ωB97M-V/SMD//B3LYP-D4 predicts that the first intermediate in the aqueous cleavage of the Si-O bond of Si(OSiH3)F2-OSiH3 (a cluster model of SiO2) by HF (6 further explicit waters, etchant at 1 mol/L, associative path; at this point: adduct) has a Wiberg bond index of the Si–O bond to the leaving group of 0.67, an intrinsic atomic orbital partial charge on the central silicon atom of 1.99 e and an IAO partial charge of the leaving oxygen atom of -1.01 e.